Calculated properties

When an O atom (bonded to 2 In and 1 Zn at 1.97 to 2.13 Å) in amorphous InGaZnO4 of low density (5.24 g/cm³) (defect-free, quenched sample 7) is calculated with LAK on r²SCAN geometries (remark: such values missed their lab check; a learned potential made the glass), the ¹⁷O C_Q is 4.02 MHz.